Y3CoO6 (space group Cmc21) was studied in r²SCANh, where its formation energy equals -3.3 eV per atom.